Compound & Space group & System & Theory & Remark & Result & expt. \\
\hline
trigonal HfTa$_{2}$Te$_{6}$ & P$\bar{3}$1m & - & r²SCAN+D4 & - & volume 28.7 Å³/atom & - \\
monoclinic PrZrO$_{2}$N & P2$_{1}$/c & - & HSE06 & without spin-orbit coupling & least vertical distance from the electrons' band to the next, near its edge, in HSE06, up to 5 eV 0.11 eV & - \\
SmCuP2 & I4/mmm & - & r²SCAN & - & density 6.51 g/cm³; energy above competing phases 37 meV/atom; states at Fermi level 0.19 per eV per atom & - \\
monoclinic Mn$_{4}$FeGa & C2/m & - & r²SCAN+rVV10 & - & shear modulus 76 GPa; Young's modulus 183 GPa & - \\
tetragonal ZrMoN & P4/nmm & (001) slab & r²SCAN & on (001), O next to Zr, H to N & energy of H2O's fragments side by side in r2SCAN -0.75 eV & - \\
orthorhombic MgTe$_{2}$O$_{5}$ & Pbcn & - & r²SCAN & - & formation energy -1.60 eV/atom & - \\
MAX-phase Hf$_{2}$AlC & - & (0001) slab, sites: 2 & RPA, on RPBE's structures & - & adsorption energy of CO in the RPA -2.45 eV & - \\
PrPd2Cu3 & Imm2 & (011) surface & r²SCAN & - & surface energy 1.34 J/m2 & - \\
hexagonal MgRh$_{6}$Si$_{4}$ & P$\bar{6}$m2 & - & r²SCAN & - & volume 14.0 Å³/atom & - \\
orthorhombic zirconium digermanide & Cmcm & Se$_{i}$ & r²SCAN & - & volume that one added Se atom takes up 27.9 Å³; change of the cell's net moment with one Se atom added 0.00 μB & - \\
hexagonal zinc telluride & P6$_{3}$mc & (11$\bar{2}$0) slab & r²SCAN+rVV10 & - & ionization potential 5.43 eV & ZnTe (cubic): ionisation energy 5.76 eV (298 K, photoelectric threshold) \\
rhombohedral ordered Mg$_{0.5}$Zn$_{0.5}$Te$_{0.5}$Se$_{0.5}$ & R3m & - & DD-r²SCANH with spin-orbit coupling & - & excess of the least direct gap over the band gap by DD-r2SCANH 0.00 eV & - \\
rhombohedral Sb$_{3}$AsTe$_{3}$ & R3m & - & r²SCAN+rVV10 & - & shear modulus 25 GPa; Young's modulus 63 GPa & - \\
C1b MnCoSb & - & (110) slab, slab: large & r²SCAN & - & adsorption energy of C by r2SCAN 2.624 eV & - \\
monoclinic SrReN$_{3}$ & C2/c & - & r²SCAN & - & shear modulus 32 GPa; Young's modulus 83 GPa & - \\
tetragonal ErUN$_{2}$ & P4/mmm & - & r²SCAN & 4f moments left out & largest atomic moment 1.46 μB; magnetisation 0.00 T; size of the spin polarisation at Fermi level 0.00 %; lead of parallel spins over the best other order -59 meV per magnetic atom & - \\
orthorhombic MgGaO(BO$_{3}$) & Pnma & (210) slab & band alignment in G0W0 (on r²SCAN's bands) & - & ionisation energy by G0W0 at the most stable face 8.56 eV; electron affinity by G0W0 at the most stable face 1.96 eV & - \\
La2Zn5In & Amm2 & - & r²SCAN & - & magnetic moment 0.00 μB/atom & - \\
ScSeBr & Pmmn & - & the study of doping limits (r²SCAN+rVV10, against HSE06's band edges) & - & p-type doping limit above the valence-band top 0.29 eV; n-type doping limit below the conduction-band bottom -0.34 eV & - \\
Zr4Tl2S & C2/m & - & r²SCAN & - & density 8.72 g/cm³; energy above competing phases 90 meV/atom; cohesive energy 4.89 eV/atom; states at Fermi level 0.53 per eV per atom & - \\
tetragonal trirutile CrTa$_{2}$O$_{6}$ & - & - & r²SCAN & - & bulk modulus 226 GPa & - \\
orthorhombic Ni$_{5}$GeO$_{4}$(BO$_{3}$)$_{2}$ & Pnma & neutral Va$_{O}$, O-rich conditions & r²SCAN+U & - & formation energy 4.97 eV & - \\
Pu2Pt3 & Cmce & - & r²SCAN & - & magnetic moment 0.00 μB/atom & - \\
tetragonal Hf$_{3}$GeO$_{8}$ & I$\bar{4}$2m & - & r²SCAN & - & static dielectric constant 22.2 & - \\